Simulation summary

formula & case & method & remark & result \\
\hline
aqueous cleavage of the Si-C bond of SiF$_{3}$-CH$_{2}$NH$_{2}$ (a cluster model of a low-k film, as made or after a plasma) by water & model with 3 extra explicit waters, reacting associatively in pure water & ωB97M-V/SMD//B3LYP-D4 & this method missed its lab check & Gibbs free energy of the reactant complex relative to the separated reactants at 25 °C 20.1 kJ/mol; G$_{rel}$ of the Si–O bond-forming, H-transfer transition state TS1 (25 °C, zero at separated reactants) 28.3 kJ/mol; Gibbs free energy at 25 °C of adduct intermediate Int1 referenced to the infinitely separated reactants -56.0 kJ/mol; free energy of the second transition state (formation of the Si–O bond) relative to the isolated reactants at 25 °C -22.1 kJ/mol; G$_{rel}$ of intermediate 2 (adduct, 25 °C, reference: reactants at infinite separation) -22.4 kJ/mol; G$_{rel}$(TS3) referenced to separated reactants, Si-C bond cleavage plus H transfer, 25 °C 78.2 kJ/mol \\
Si-O bond scission in Si(CH$_{3}$)$_{2}$(OH)-OSiH$_{3}$ (low-k SiCOH cluster model) by aqueous HF$_{2}$⁻ in the presence of NH$_{4}$⁺ & microsolvated by 3 additional H2O, c(preassociated etchant) = 1 mol/L, associative path & ωB97M-V/C-PCM//B3LYP-D4 & this method missed its lab check & Gibbs free energy of the reactant complex relative to the separated reactants at 25 °C 24.6 kJ/mol; activation free energy from the separated reactants to the first transition state (Si–F bond formation) at 25 °C 76.1 kJ/mol; free energy ΔG of the reaction intermediate referenced to infinitely separated reactants (adduct, 25 °C) 65.7 kJ/mol; Gibbs free energy of the product complex relative to the separated reactants at 25 °C 30.2 kJ/mol \\
reaction of HBr with Cd(OH)(H$_{2}$O)$_{2}$–TeH (model compound for CdTe) that cleaves the Cd–Te linkage in aqueous solution & 3 additional explicit water molecules, 1 M preassociated etchant, incoming ligand binds to the metal first & ωB97M-V/SMD//B3LYP-D4 & this method missed its lab check; a structure keeps a stray imaginary mode; includes the metal's uptake of water; the metal may hold too few waters & Gibbs free energy of the reactant complex relative to the separated reactants at 25 °C -74.6 kJ/mol; activation free energy from the separated reactants to the first transition state (Cd–Br bond formation) at 25 °C -61.6 kJ/mol; ΔG of the intermediate vs. separated reactants (bond intact, new ligand other than H2O on the metal, 25 °C) -91.4 kJ/mol; ΔG of TS2 relative to the separated reactants (Cd–O formation and Cd–Te cleavage, 25 °C) -42.6 kJ/mol; Gibbs free energy of the product complex relative to the separated reactants at 25 °C -51.2 kJ/mol \\
Sn–O bond-breaking reaction of the SnO$_{2}$ model cluster Sn(OH)$_{3}$-OSn(OH)$_{3}$ with HO$_{2}$⁻ (O–O bond retained) in water & 3 additional explicit water molecules, 1 M etchant, pathway in which the metal first binds the incoming group & PBE0-D3(BJ)/SMD//B3LYP-D4 & this method missed its lab check; includes the metal's uptake of water; the metal may hold too few waters; forms with a further bridge, which can be much lower, were left out & Gibbs free energy of the reactant complex relative to the separated reactants at 25 °C -110.0 kJ/mol; activation free energy from the separated reactants to the first transition state (Sn–O bond formation) at 25 °C -100.5 kJ/mol; free energy of intermediate 1 (bond not yet cleaved, new ligand other than water bound to the metal) at 25 °C with respect to the separated reactants -126.0 kJ/mol \\
the aqueous cleavage of the Ge-O bond of Ge(OH)3-OSiH3 (a cluster model of SiGe's oxide) by OH⁻ & 6 further explicit waters, etchant at 1 mol/L, associative path & LC-ωPBE-D3(BJ)/SMD//B3LYP-D4 & this method missed its lab check & Gibbs free energy of the reactant complex relative to the separated reactants at 25 °C -13.4 kJ/mol; activation free energy from the separated reactants to the first transition state (Ge–O bond formation) at 25 °C 18.1 kJ/mol; Gibbs free energy at 25 °C of adduct intermediate Int1 referenced to the infinitely separated reactants 14.8 kJ/mol; G$_{rel}$ of intermediate 2 (adduct, 25 °C, reference: reactants at infinite separation) -20.9 kJ/mol; free energy of the third transition state (Ge-O bond breaking) with respect to the isolated reactants at 25 °C 9.7 kJ/mol; Gibbs free energy of the product complex relative to the separated reactants at 25 °C -13.3 kJ/mol \\
oxidation of the Ge–Si bond in SiGe (modeled by the cluster GeH(SiH$_{3}$)$_{2}$-SiH$_{3}$) by H$_{2}$O$_{2}$ combined with NH$_{3}$ in aqueous solution & multi-step oxidation pathway, 3 extra explicit waters, 1 mol L⁻¹ pre-associated etchant & ωB97M-V/SMD//B3LYP-D4 & this method missed its lab check & Gibbs free energy of the reactant complex relative to the separated reactants at 25 °C 32.4 kJ/mol; activation free energy from the separated reactants to the first transition state (Si–O bond formation) at 25 °C 60.5 kJ/mol; G(intermediate) − G(separated reactants) with the bond still intact at 25 °C 52.2 kJ/mol; Gibbs energy of the second transition state relative to the separated reactants (Ge-O forms, Ge-Si breaks, O-O breaks and 2 H transfers, 25 °C) 77.7 kJ/mol; Gibbs free energy of the product complex relative to the separated reactants at 25 °C -380.7 kJ/mol \\
wet-etch step in which aqueous OH⁻ breaks the Ge-Si bond of the SiGe cluster model GeH$_{2}$(SiH$_{3}$)-SiH$_{3}$ & 1 M etchant, +2 explicit H2O, direct reaction, no adduct formed & ωB97M-V/SMD//B3LYP-D4 & this method missed its lab check & Gibbs free energy of the reactant complex relative to the separated reactants at 25 °C 27.9 kJ/mol; free energy of TS1 (forming Ge-O, breaking Ge-Si) relative to isolated reactants at 25 °C 100.7 kJ/mol; G$_{rel}$ of the intermediate after bond scission and attachment of a new group to the center (25 °C, reference: separated reactants) 93.4 kJ/mol; Gibbs free energy change from the isolated reactants to the second transition state (hydrogen transfer) at 25 °C 104.1 kJ/mol; Gibbs free energy of the product complex relative to the separated reactants at 25 °C 26.3 kJ/mol \\
H$_{3}$O⁺-mediated hydrolytic cleavage of the Si–Si bond in the silicon model cluster SiH$_{2}$(OH)-SiH$_{3}$ in aqueous acid & 1 M etchant, +3 explicit H2O, direct reaction, no adduct formed & PBE0-D3(BJ)/SMD//B3LYP-D4 & this method missed its lab check; probably too high, as the hydronium must stay beside the bond & Gibbs free energy of the reactant complex relative to the separated reactants at 25 °C 25.1 kJ/mol; Gibbs energy at 25 °C of the activated complex (forming Si···O, breaking Si···Si, transfer of 3 H) minus that of the isolated reactants 150.7 kJ/mol; Gibbs free energy of the product complex relative to the separated reactants at 25 °C -51.5 kJ/mol \\
the aqueous cleavage of the Si-C bond of Si(OH)3-CH2Si(OH)3 (a cluster model of SiC or SiCO) by water & 3 further explicit waters, in pure water, associative path & r2SCAN-D4/SMD//B3LYP-D4 & this method missed its lab check & Gibbs free energy of the reactant complex relative to the separated reactants at 25 °C 1.0 kJ/mol; free energy ΔG of the reaction intermediate referenced to infinitely separated reactants (adduct, 25 °C) 87.9 kJ/mol; Gibbs energy at 25 °C of the second activated complex (Si–C bond scission and 3 hydrogen transfers) taking the separated reactants as zero 156.7 kJ/mol; Gibbs free energy of the product complex relative to the separated reactants at 25 °C -86.3 kJ/mol \\
reaction of HF with Al(OH)$_{2}$(H$_{2}$O)–PH$_{2}$ (model compound for AlP) that cleaves the Al–P linkage in aqueous solution & 3 additional explicit water molecules, 1 M etchant, pathway in which the metal first binds the incoming group & r2SCAN-D4/SMD//B3LYP-D4 & this method missed its lab check; includes the metal's uptake of water; the metal may hold too few waters & Gibbs free energy of the reactant complex relative to the separated reactants at 25 °C -25.0 kJ/mol; ΔG$_{TS1}$ vs. isolated reactants (Al–F bond making plus 3 H transfers, T = 25 °C) 12.4 kJ/mol; free energy of intermediate 1 (bond not yet cleaved, new ligand other than water bound to the metal) at 25 °C with respect to the separated reactants -56.4 kJ/mol; Gibbs free energy change from the isolated reactants to the second transition state (hydrogen transfer) at 25 °C -25.0 kJ/mol; relative Gibbs energy ΔG of INT2 (bond uncleaved, incoming non-water group bound to the metal, 25 °C, separated reactants as zero) -99.8 kJ/mol; Gibbs free energy of the product complex relative to the separated reactants at 25 °C -125.0 kJ/mol \\
Si–N bond cleavage by aqueous H$_{2}$PO$_{4}$⁻ in the silicon nitride cluster model Si(NHSiH$_{3}$)(NH$_{2}$)$_{2}$-NHSiH$_{3}$ & 3 extra explicit H2O, [etchant] = 1 M, associative pathway & r2SCAN-D4/SMD//B3LYP-D4 & this method missed its lab check & Gibbs free energy of the reactant complex relative to the separated reactants at 25 °C 2.3 kJ/mol; activation free energy from the separated reactants to the first transition state (Si–O bond formation) at 25 °C 28.6 kJ/mol; Gibbs free energy at 25 °C of adduct intermediate Int1 referenced to the infinitely separated reactants -23.5 kJ/mol; Gibbs free energy change from the isolated reactants to the second transition state (hydrogen transfer) at 25 °C -11.0 kJ/mol; G$_{rel}$ of intermediate 2 (adduct, 25 °C, reference: reactants at infinite separation) -5.4 kJ/mol; ΔG(INT3, adduct) vs. separated reactants at 25 °C -7.1 kJ/mol \\
cleavage of the Si–Si bond in the Si cluster model Si(SiH$_{3}$)(OH)$_{2}$-SiH$_{3}$ by HF in water & 1 additional explicit water molecule(s), etchant 1 mol/L, associative pathway & ωB97M-V/SMD//B3LYP-D4 & this method missed its lab check & Gibbs free energy of the reactant complex relative to the separated reactants at 25 °C 21.5 kJ/mol; ΔG$_{TS1}$ vs. isolated reactants (Si–F bond making plus 2 H transfers, T = 25 °C) 72.0 kJ/mol; free energy ΔG of the reaction intermediate referenced to infinitely separated reactants (adduct, 25 °C) 50.0 kJ/mol; free-energy change at 25 °C on going from the separated reactants to the second transition state (in which Si–Si breaks and H is transferred) 88.6 kJ/mol; Gibbs free energy of the product complex relative to the separated reactants at 25 °C -118.2 kJ/mol \\
the aqueous cleavage of the Ge-O bond of GeH(SiH3)2-OH (a cluster model of SiGe) by water & 3 further explicit waters, in pure water, associative path & ωB97M-V/SMD//B3LYP-D4 & this method missed its lab check & Gibbs free energy of the reactant complex relative to the separated reactants at 25 °C 15.5 kJ/mol; free energy ΔG of the reaction intermediate referenced to infinitely separated reactants (adduct, 25 °C) 103.4 kJ/mol; Gibbs free energy of the product complex relative to the separated reactants at 25 °C 17.8 kJ/mol \\
the aqueous cleavage of the B-O bond of [BF3-OSiH3]⁻ (a cluster model of borosilicate glass) by water & 3 further explicit waters, in pure water, direct path with no adduct & DLPNO-CCSD(T)/CBS//B3LYP-D4 plus ωB97M-V/SMD solvation & this method missed its lab check & Gibbs free energy of the reactant complex relative to the separated reactants at 25 °C 16.3 kJ/mol; Gibbs energy of the transition state relative to the separated reactants (B-O forms and B-O breaks, 25 °C) 159.4 kJ/mol; Gibbs free energy of the product complex relative to the separated reactants at 25 °C 27.3 kJ/mol \\
Si-H cleavage by NH$_{2}$O⁻(aq) in Si(SiH$_{3}$)$_{2}$(OH)-H (cluster model for Si) & 3 extra explicit H2O, [etchant] = 1 M, associative pathway & DLPNO-CCSD(T)/CBS//B3LYP-D4 plus ωB97M-V/SMD solvation & this method missed its lab check & Gibbs free energy of the reactant complex relative to the separated reactants at 25 °C -20.9 kJ/mol; G$_{rel}$ of the Si–O bond-forming, H-transfer transition state TS1 (25 °C, zero at separated reactants) 13.1 kJ/mol; free energy ΔG of the reaction intermediate referenced to infinitely separated reactants (adduct, 25 °C) -9.9 kJ/mol; Gibbs free energy of TS2 (Si–H cleavage and 2 H transfers) relative to the separated reactants at 25 °C 45.0 kJ/mol; Gibbs free energy of the product complex relative to the separated reactants at 25 °C -88.5 kJ/mol \\
cleavage of the Si–Si bond in the Si cluster model Si(OH)$_{3}$-SiH$_{2}$F by HF in water & 3 extra explicit H2O, [etchant] = 1 M, associative pathway & ωB97M-V/SMD//B3LYP-D4 & this method missed its lab check & Gibbs free energy of the reactant complex relative to the separated reactants at 25 °C 21.5 kJ/mol; ΔG$_{TS1}$ vs. isolated reactants (Si–F bond making plus 2 H transfers, T = 25 °C) 40.8 kJ/mol; Gibbs free energy at 25 °C of adduct intermediate Int1 referenced to the infinitely separated reactants 29.5 kJ/mol; free energy of the second transition state (Si–Si bond breaking) with respect to the isolated reactants at 25 °C 74.0 kJ/mol; G(INT2) − G(separated reactants) at 25 °C (bond broken, new group on the center) 48.2 kJ/mol; ΔG‡ of TS3 (step with 3 H transfers) with respect to the separated reactants at 25 °C 49.5 kJ/mol \\
aqueous oxidation of the Si-Si bond of Si(OH)-Si at a corner of a ten-atom cage cut from silicon and capped with H, as on a (111) face (a cluster model of silicon) by H2SO5 & multi-step oxidation pathway, 3 extra explicit waters, 1 mol L⁻¹ pre-associated etchant & ωB97M-V/C-PCM//B3LYP-D4 & this method missed its lab check & Gibbs free energy of the reactant complex relative to the separated reactants at 25 °C 14.8 kJ/mol; free energy ΔG of the reaction intermediate referenced to infinitely separated reactants (adduct, 25 °C) 87.3 kJ/mol; Gibbs free energy change from the free reactants to the second transition state (Si–O bond forms as the Si–Si and O–O bonds break, with 2 hydrogen transfers) at 25 °C 99.2 kJ/mol; Gibbs free energy of the product complex relative to the separated reactants at 25 °C -491.4 kJ/mol \\
aqueous cleavage of the Hf-O bond of Hf(OH)3-OZr(OH)3 (a cluster model of doped or mixed HfO2) by acid hydrolysis with H3O⁺ & reactants plus 3 explicit H2O, etchant conc. 1 M, hydrolysis route & ωB97M-V/C-PCM//B3LYP-D4 & this method missed its lab check; includes the metal's uptake of water; the metal may hold too few waters; forms with a further bridge, which can be much lower, were left out & Gibbs free energy of the reactant complex relative to the separated reactants at 25 °C -171.6 kJ/mol; activation free energy ΔG‡ for breaking the Hf-O bond at 25 °C (referenced to infinitely separated reactants) -95.4 kJ/mol \\
In–P oxidation by H$_{2}$O$_{2}$(aq) in InP modeled as the In(OH)$_{2}$(H$_{2}$O)-PH$_{2}$ cluster & 2 more waters included explicitly, 1 mol dm⁻³ etchant, oxidation proceeds stepwise & PBE0-D3(BJ)/SMD//B3LYP-D4 & this method missed its lab check; includes the metal's uptake of water; the metal may hold too few waters & Gibbs free energy of the reactant complex relative to the separated reactants at 25 °C -14.0 kJ/mol; Gibbs energy of the first transition state relative to the separated reactants (P-O forms, O-O breaks and H transfer, 25 °C) 88.4 kJ/mol; G(INT1) − G(separated reactants), intact bond, split oxidant, metal with no new group other than water, 25 °C -317.2 kJ/mol; Gibbs energy of the second intermediate relative to the separated reactants (with the bond whole and a new group other than water on the metal after the oxidant has split, 25 °C) -326.9 kJ/mol; ΔG‡ of TS3 (step with 2 H transfers) with respect to the separated reactants at 25 °C -306.2 kJ/mol; Gibbs energy of the third intermediate relative to the separated reactants (with the bond whole and a new group other than water on the metal after the oxidant has split, 25 °C) -323.9 kJ/mol \\
the aqueous oxidation of the Si-Si bond of SiH2F-SiH3 (a cluster model of silicon) by H2SO5 & 3 further explicit waters, etchant at 1 mol/L, its parts already together, multistep oxidation & LC-ωPBE-D3(BJ)/SMD//B3LYP-D4 & this method missed its lab check & Gibbs free energy of the reactant complex relative to the separated reactants at 25 °C 26.2 kJ/mol; G$_{rel}$ of the Si–O bond-forming, H-transfer transition state TS1 (25 °C, zero at separated reactants) 81.0 kJ/mol; free energy ΔG of the reaction intermediate referenced to infinitely separated reactants (adduct, 25 °C) 66.1 kJ/mol; Gibbs free energy change from the free reactants to the second transition state (Si–O bond forms as the Si–Si and O–O bonds break, with 2 hydrogen transfers) at 25 °C 103.3 kJ/mol; Gibbs free energy of the product complex relative to the separated reactants at 25 °C -507.7 kJ/mol \\
aqueous cleavage of the Si-O bond of Si(OH)2-O in the ring Si(OH)2O(SiH2O)2 (a cluster model of strained SiO2) by HO2⁻ (keeping its O-O bond) & 3 extra explicit H2O, [etchant] = 1 M, associative pathway & r2SCAN-D4/SMD//B3LYP-D4 & this method missed its lab check & Gibbs free energy of the reactant complex relative to the separated reactants at 25 °C -27.1 kJ/mol; activation free energy from the separated reactants to the first transition state (Si–O bond formation) at 25 °C 18.0 kJ/mol; free energy ΔG of the reaction intermediate referenced to infinitely separated reactants (adduct, 25 °C) -5.3 kJ/mol; G(TS2) − G(separated reactants) for the Si–O bond-breaking step at 25 °C 26.7 kJ/mol; Gibbs free energy of the product complex relative to the separated reactants at 25 °C -22.2 kJ/mol \\
wet-chemical Si-H bond oxidation by aqueous PAA (peracetic acid) in a SiH(SiH$_{3}$)F-H cluster representing silicon & 3 more waters included explicitly, 1 mol dm⁻³ etchant, oxidation proceeds stepwise & ωB97M-V/SMD//B3LYP-D4 & this method missed its lab check & Gibbs free energy of the reactant complex relative to the separated reactants at 25 °C 21.0 kJ/mol; G$_{rel}$ of the Si–O bond-forming, H-transfer transition state TS1 (25 °C, zero at separated reactants) 38.7 kJ/mol; free energy ΔG of the reaction intermediate referenced to infinitely separated reactants (adduct, 25 °C) 36.8 kJ/mol; TS2 free energy relative to the sum of the isolated reactants (H-O forms as Si-H and O-O break with H transfer, T = 25 °C) 85.8 kJ/mol; Gibbs free energy of the product complex relative to the separated reactants at 25 °C -423.9 kJ/mol \\
oxidation of the Si-Si bond of Si(OH)F-Si by peracetic acid with HF in water, on an edge of a ten-atom silicon cage capped with H as on a (100) face (cluster model) & multi-step oxidation pathway, 3 extra explicit waters, 1 mol L⁻¹ pre-associated etchant & r2SCAN-D4/SMD//B3LYP-D4 & this method missed its lab check & Gibbs free energy of the reactant complex relative to the separated reactants at 25 °C 15.2 kJ/mol; Gibbs free energy at 25 °C of adduct intermediate Int1 referenced to the infinitely separated reactants 33.3 kJ/mol; G$_{rel}$ of intermediate 2 (adduct, 25 °C, reference: reactants at infinite separation) 32.4 kJ/mol; Gibbs energy of the third transition state relative to the separated reactants (Si-O forms, Si-Si breaks, O-O breaks and 4 H transfers, 25 °C) 24.5 kJ/mol; Gibbs free energy of the product complex relative to the separated reactants at 25 °C -503.3 kJ/mol \\
wet-etch step in which aqueous OH⁻ breaks the Zr-O bond of the ZrO$_{2}$ cluster model Zr(OH)$_{3}$-OZr(OH)$_{3}$ & reactants plus 2 explicit H2O, etchant conc. 1 M, hydrolysis route & ωB97M-V/SMD//B3LYP-D4 & this method missed its lab check; includes the metal's uptake of water; the metal may hold too few waters; forms with a further bridge, which can be much lower, were left out & Gibbs free energy of the reactant complex relative to the separated reactants at 25 °C -99.9 kJ/mol; activation free energy ΔG‡ for breaking the Zr-O bond at 25 °C (referenced to infinitely separated reactants) -52.3 kJ/mol; Gibbs free energy of the product complex relative to the separated reactants at 25 °C -62.8 kJ/mol \\